the PbCd4S5 (010) surface (C2/m, monoclinic) (7.8 Å thick film) was studied in LAK, where its calculated E_gap equals 1.30 eV. the NaLiSiH6 (110) surface (F-43m, cubic) (7.5 Å thick film) was studied in HSE06@PBE, where its calculated E_gap equals 2.73 eV.